Simulation summary

[r²SCAN+rVV10] Fm-3m Pt(111) on Fm-3m Al(111): interface separation energy = 5.51 J m-2, closest atomic contact across the interface = 2.52 Å, contact potential difference Φ(film) − Φ(substrate) = 1.71 eV
[r²SCAN+rVV10] tetragonal Zr₂Ni (110) on cubic ScAs (100): interface separation energy = 2.33 J m-2, closest atomic contact across the interface = 2.74 Å, contact potential difference Φ(film) − Φ(substrate) = -0.805 eV
[r²SCAN+rVV10] bcc Na (100) on bcc Nb (100): interface separation energy = 1.03 J m-2, closest atomic contact across the interface = 3.25 Å, contact potential difference Φ(film) − Φ(substrate) = -0.950 eV
[r²SCAN+rVV10] tetragonal MgF₂ (110) on cubic GaN (110): interface separation energy = 0.572 J m-2, closest atomic contact across the interface = 1.97 Å, interfacial dipole = 0.704 eV
[r²SCAN+rVV10] Pmmn Cu3Sn(001) on I41/amd ThCl4(101) (remark: this method failed a lab check: work of separation): interface separation energy = 0.384 J m-2
[r²SCAN+rVV10] cubic YMg (100) on orthorhombic Y₃GaO₆ (110) (remark: this method failed a lab check: work of separation): interface separation energy = 1.60 J m-2
[r²SCAN+rVV10] hexagonal BaAgP (101̄0) on half-Heusler DyNiSb (100): interface separation energy = 1.43 J m-2, closest atomic contact across the interface = 2.31 Å, interfacial dipole = -0.212 eV
[r²SCAN+rVV10] B2 TbMg (110) on cubic YMg (110): interface separation energy = 2.25 J m-2, closest atomic contact across the interface = 3.28 Å, contact potential difference Φ(film) − Φ(substrate) = -0.0586 eV
[r²SCAN+rVV10] cubic ZrN (100) on tetragonal CoPt (001): interface separation energy = 2.95 J m-2, closest atomic contact across the interface = 2.38 Å, contact potential difference Φ(film) − Φ(substrate) = -3.00 eV
[r²SCAN+rVV10] L12 ThRh₃ (100) on tetragonal TiAl₃ (001): interface separation energy = 5.37 J m-2, closest atomic contact across the interface = 2.39 Å, contact potential difference Φ(film) − Φ(substrate) = 0.559 eV
[r²SCAN+rVV10] tetragonal Nb₃Si (110) on fcc Cu (110), fit 2: interface separation energy = 3.98 J m-2, closest atomic contact across the interface = 2.56 Å, contact potential difference Φ(film) − Φ(substrate) = 0.0540 eV
[r²SCAN+rVV10] hexagonal VB₂ (101̄2) on cubic LiZn (100): interface separation energy = 2.84 J m-2, closest atomic contact across the interface = 2.15 Å, contact potential difference Φ(film) − Φ(substrate) = 0.509 eV
[r²SCAN+rVV10] Pna21 BeSiN2(010) on Fm-3m KI(110): interface separation energy = 0.432 J m-2, closest atomic contact across the interface = 2.68 Å, interfacial dipole = 1.09 eV
[r²SCAN+rVV10] cubic SrCl₂ (111) on rhombohedral RbLaO₂ (0001): interface separation energy = 0.105 J m-2, closest atomic contact across the interface = 3.44 Å, interfacial dipole = 0.133 eV
[r²SCAN+rVV10] rhombohedral CaCN₂ (011̄2) on cubic Si (110), fit 2: interface separation energy = 1.11 J m-2, closest atomic contact across the interface = 2.00 Å, interfacial dipole = -3.16 eV
[r²SCAN+rVV10] cubic LaSe (100) on tetragonal Ba₂ZrO₄ (001), fit 2 (remark: this method failed a lab check: work of separation): interface separation energy = 0.558 J m-2
[r²SCAN+rVV10] bcc Ta (111) on tetragonal AlGaAs₂ (100) [zincblende (110)], fit 4 (remark: this method failed a lab check: work of separation): interface separation energy = 3.22 J m-2
[r²SCAN+rVV10] hexagonal Ru (101̄0) on hexagonal MgTe (101̄0) (remark: this method failed a lab check: work of separation): interface separation energy = 1.82 J m-2
[r²SCAN+rVV10] cubic Ho₂O₃ (110) on cubic InP (110): interface separation energy = 0.759 J m-2, closest atomic contact across the interface = 2.16 Å, interfacial dipole = -1.71 eV
[r²SCAN+rVV10] tetragonal HfO₂ (101) on cubic SrF₂ (111): interface separation energy = 0.953 J m-2, closest atomic contact across the interface = 2.08 Å, interfacial dipole = 1.55 eV
[r²SCAN+rVV10] P63/mmc Zr(0001) on P4/nmm Ba2OTe(001), fit 2 (remark: this method failed a lab check: work of separation): interface separation energy = 0.849 J m-2
[r²SCAN+rVV10] interface between Cr (110) and Ti-terminated Ti₂SnC (0001): work of interfacial separation per unit area = 4.67 J m-2, min(W_sep, 2γ_metal) = 4.67 J m-2, equilibrium contact angle = 60.7 deg, metal–substrate distance = 2.40 Å
[r²SCAN+rVV10] rhombohedral RbNdS₂ (101̄4) on rhombohedral GeTe (112̄0): interface separation energy = 0.430 J m-2, closest atomic contact across the interface = 2.45 Å, interfacial dipole = -1.12 eV
[r²SCAN+rVV10] Pm-3n W(100) on I4/mmm SrO2(001) (remark: this method failed a lab check: work of separation): interface separation energy = 6.41 J m-2
[r²SCAN+rVV10] P4/mmm MnPt(101) on Fm-3m DyH2(111): interface separation energy = 2.32 J m-2, closest atomic contact across the interface = 1.98 Å, contact potential difference Φ(film) − Φ(substrate) = 1.99 eV
[r²SCAN+rVV10] cubic TiN (100) on anti-PbCl2-type Cs₂S (100) (remark: this method failed a lab check: work of separation): interface separation energy = 0.283 J m-2
[r²SCAN+rVV10] F-43m ZnS(110) on P63/mmc BN(0001): interface separation energy = 0.251 J m-2, closest atomic contact across the interface = 3.26 Å, interfacial dipole = 0.154 eV
[r²SCAN+rVV10] tetragonal TiGa₃ (101) on monoclinic Pt₃Si (111̄), fit 2: interface separation energy = 3.45 J m-2, closest atomic contact across the interface = 2.39 Å, contact potential difference Φ(film) − Φ(substrate) = -0.913 eV
[r²SCAN+rVV10] I4/mcm Zr2Si(101) on Fd-3m LiGa(100): interface separation energy = 2.31 J m-2, closest atomic contact across the interface = 2.47 Å, contact potential difference Φ(film) − Φ(substrate) = -0.453 eV
[r²SCAN+rVV10] Fm-3m Rh(111) on F-43m GaAs(111)B (remark: this method failed a lab check: work of separation): interface separation energy = 3.08 J m-2
[r²SCAN+rVV10] cubic CsF (100) on hexagonal CaAgAs (101̄0): interface separation energy = 0.733 J m-2, closest atomic contact across the interface = 2.14 Å, interfacial dipole = -2.13 eV
[r²SCAN+rVV10] cubic Co₂MnSi (110) on cubic LaPt₂ (110): interface separation energy = 3.20 J m-2, closest atomic contact across the interface = 2.44 Å, contact potential difference Φ(film) − Φ(substrate) = 1.39 eV